{"compound": "rhodium tin antimonide RhSnSb", "space_group": "Cmce, orthorhombic", "system": "spin-unpolarized", "method": "r2SCAN+rVV10", "crystal density [g/cm3]": 9.16, "cohesive energy [eV/atom]": 4.37, "DOS at EF [per eV per atom]": 0.55}
{"compound": "manganese scandium selenide Mn2Sc2Se5", "space_group": "C2/m, monoclinic", "method": "r2SCAN+rVV10", "crystal density [g/cm3]": 4.99, "E_hull (compound itself excluded from the hull) [meV per atom]": 33, "cohesive energy [eV/atom]": 4.68}
{"compound": "cobalt palladium silicide CoPd5Si3", "space_group": "Amm2, orthorhombic", "method": "DFT-r2SCAN", "crystal density [g/cm3]": 8.99, "cohesive energy [eV/atom]": 4.90, "DOS at EF [per eV per atom]": 0.134}
{"compound": "Ge2S3F2", "space_group": "P2_1/c, monoclinic", "method": "r2SCAN+rVV10", "crystal density [g/cm3]": 3.14, "E_hull (compound itself excluded from the hull) [meV per atom]": 5, "cohesive energy [eV/atom]": 3.90}
{"compound": "CaIrO3-type aluminum oxide", "method": "DFT-r2SCAN", "crystal density [g/cm3]": 4.14, "E_hull (compound itself excluded from the hull) [meV per atom]": 294, "cohesive energy [eV/atom]": 6.16, "experimental value": "Al2O3 (phase not stated): density = 4 g/cm³ (fiber), cohesive energy = 3076 kJ/mol, or 6.3761 eV per atom (298 K, enthalpy of atomisation at 298.15 K)"}
{"compound": "Ag2Fe4S7", "space_group": "P21", "method": "DFT-r2SCAN", "crystal density [g/cm3]": 3.99, "E_hull (compound itself excluded from the hull) [meV per atom]": 42, "cohesive energy [eV/atom]": 3.91}
{"compound": "gallium germanide Ga4Ge3", "space_group": "P-4m2, tetragonal", "method": "DFT-r2SCAN", "crystal density [g/cm3]": 5.83, "E_hull (compound itself excluded from the hull) [meV per atom]": 82, "cohesive energy [eV/atom]": 3.20, "DOS at EF [per eV per atom]": 0.22}
{"compound": "indium molybdenum oxide In2MoO3", "space_group": "P-1, triclinic", "method": "DFT-r2SCAN", "crystal density [g/cm3]": 6.01, "E_hull (compound itself excluded from the hull) [meV per atom]": 100, "cohesive energy [eV/atom]": 4.63, "DOS at EF [per eV per atom]": 0.17}
{"compound": "calcium nickel nitride CaNi5N4", "space_group": "P-4m2, tetragonal", "method": "DFT-r2SCAN", "crystal density [g/cm3]": 4.29, "E_hull (compound itself excluded from the hull) [meV per atom]": 205, "cohesive energy [eV/atom]": 4.48, "DOS at EF [per eV per atom]": 0.56}
{"compound": "yttrium tantalum telluride Y2TaTe5", "space_group": "P-1, triclinic", "method": "r2SCAN+rVV10", "crystal density [g/cm3]": 6.44, "E_hull (compound itself excluded from the hull) [meV per atom]": 45, "cohesive energy [eV/atom]": 4.86, "DOS at EF [per eV per atom]": 0.20}
{"compound": "sodium zinc phosphide Na3Zn2P3", "space_group": "Imma, orthorhombic", "system": "spin-unpolarized", "method": "DFT-r2SCAN", "crystal density [g/cm3]": 3.08, "cohesive energy [eV/atom]": 2.50}
{"compound": "CuSc2Te2F4", "space_group": "Pmm2", "method": "r2SCAN+rVV10", "crystal density [g/cm3]": 4.38, "E_hull (compound itself excluded from the hull) [meV per atom]": 47, "cohesive energy [eV/atom]": 5.12, "DOS at EF [per eV per atom]": 0.18}
{"compound": "lithium zinc aluminum telluride LiZn2AlTe4", "space_group": "I-42m, tetragonal", "method": "r2SCAN+rVV10", "crystal density [g/cm3]": 4.88, "E_hull (compound itself excluded from the hull) [meV per atom]": 8, "cohesive energy [eV/atom]": 3.02}
{"compound": "BaAg2SiS4", "space_group": "I-42m", "method": "r2SCAN+rVV10", "crystal density [g/cm3]": 4.68, "E_hull (compound itself excluded from the hull) [meV per atom]": -25, "cohesive energy [eV/atom]": 4.28}
{"compound": "tantalum iridium silicide TaIrSi", "space_group": "Pnma, orthorhombic", "method": "r2SCAN+rVV10", "crystal density [g/cm3]": 15.24, "E_hull (compound itself excluded from the hull) [meV per atom]": -173, "cohesive energy [eV/atom]": 7.80, "DOS at EF [per eV per atom]": 0.17}
{"compound": "Ta3Cr2Be12C10", "space_group": "P4/mmm", "method": "DFT-r2SCAN", "crystal density [g/cm3]": 6.64, "cohesive energy [eV/atom]": 5.90, "DOS at EF [per eV per atom]": 0.123}
{"compound": "gadolinium oxide Gd16O21", "space_group": "R3, rhombohedral", "method": "DFT-r2SCAN", "crystal density [g/cm3]": 7.48, "cohesive energy [eV/atom]": 6.82}
{"compound": "NiCoMnMo4B7N7S8Cl6", "space_group": "P-3", "method": "r2SCAN+rVV10", "crystal density [g/cm3]": 3.54, "E_hull (compound itself excluded from the hull) [meV per atom]": 34, "cohesive energy [eV/atom]": 5.42}
{"compound": "manganese nickel copper nitride Mn4Ni2Cu2N", "space_group": "I4/mmm, tetragonal", "method": "DFT-r2SCAN", "crystal density [g/cm3]": 7.46, "E_hull (compound itself excluded from the hull) [meV per atom]": 100, "cohesive energy [eV/atom]": 4.07, "DOS at EF [per eV per atom]": 0.35}
{"compound": "Fe3Pt8Al intermetallic", "space_group": "P2/m, monoclinic", "method": "DFT-r2SCAN", "crystal density [g/cm3]": 16.75, "E_hull (compound itself excluded from the hull) [meV per atom]": -5, "cohesive energy [eV/atom]": 5.70, "DOS at EF [per eV per atom]": 0.31}
{"compound": "FeB-type zirconium monogermanide", "method": "DFT-r2SCAN", "crystal density [g/cm3]": 7.23, "E_hull (compound itself excluded from the hull) [meV per atom]": -27, "cohesive energy [eV/atom]": 5.66, "DOS at EF [per eV per atom]": 0.17}
{"compound": "CaSi2Sb", "space_group": "C2/m, monoclinic", "method": "DFT-r2SCAN", "crystal density [g/cm3]": 3.50, "E_hull (compound itself excluded from the hull) [meV per atom]": 227, "cohesive energy [eV/atom]": 3.81, "DOS at EF [per eV per atom]": 0.14}
{"compound": "GaTiSbO6", "space_group": "Fdd2, orthorhombic", "method": "r2SCAN+rVV10", "crystal density [g/cm3]": 5.84, "E_hull (compound itself excluded from the hull) [meV per atom]": -3, "cohesive energy [eV/atom]": 5.47}
{"compound": "TiGe2N4", "space_group": "P4_122, tetragonal", "method": "DFT-r2SCAN", "crystal density [g/cm3]": 5.77, "E_hull (compound itself excluded from the hull) [meV per atom]": 158, "cohesive energy [eV/atom]": 5.03}
{"compound": "Hf3V8Cr intermetallic", "space_group": "P3m1, trigonal", "method": "DFT-r2SCAN", "crystal density [g/cm3]": 8.56, "E_hull (compound itself excluded from the hull) [meV per atom]": 74, "cohesive energy [eV/atom]": 4.92, "DOS at EF [per eV per atom]": 0.87}
{"compound": "Mn2Pt4ZnGa", "space_group": "P4/mmm", "method": "DFT-r2SCAN", "crystal density [g/cm3]": 14.60, "E_hull (compound itself excluded from the hull) [meV per atom]": 16, "cohesive energy [eV/atom]": 4.89, "DOS at EF [per eV per atom]": 0.22}
{"compound": "strontium manganese gallium oxide SrMnGa2O6", "space_group": "Pnma, orthorhombic", "method": "r2SCAN+U", "crystal density [g/cm3]": 4.89, "E_hull (compound itself excluded from the hull) [meV per atom]": 60}
{"compound": "MoMnRuIr5 intermetallic", "space_group": "Amm2, orthorhombic", "method": "DFT-r2SCAN", "crystal density [g/cm3]": 17.87, "E_hull (compound itself excluded from the hull) [meV per atom]": 41, "cohesive energy [eV/atom]": 6.62, "DOS at EF [per eV per atom]": 0.64}
{"compound": "ScRu3Au intermetallic", "space_group": "Pbcm, orthorhombic", "method": "DFT-r2SCAN", "crystal density [g/cm3]": 11.55, "E_hull (compound itself excluded from the hull) [meV per atom]": 95, "cohesive energy [eV/atom]": 5.56, "DOS at EF [per eV per atom]": 0.77}
{"compound": "RuO3", "space_group": "Ama2", "method": "r2SCAN+rVV10", "crystal density [g/cm3]": 4.43, "E_hull (compound itself excluded from the hull) [meV per atom]": 319, "cohesive energy [eV/atom]": 4.44}
{"compound": "ScSnSbS5", "space_group": "P6_3mc, hexagonal", "method": "r2SCAN+rVV10", "crystal density [g/cm3]": 3.89, "E_hull (compound itself excluded from the hull) [meV per atom]": 209, "cohesive energy [eV/atom]": 4.01, "DOS at EF [per eV per atom]": 0.13}
{"compound": "δ-niobium mononitride", "method": "DFT-r2SCAN", "crystal density [g/cm3]": 8.27, "E_hull (compound itself excluded from the hull) [meV per atom]": 231, "cohesive energy [eV/atom]": 6.72, "DOS at EF [per eV per atom]": 0.43, "experimental value": "density = 8.4 g/cm³ (fcc, 298 K), cohesive energy = 7.49 eV per atom (NaCl type)"}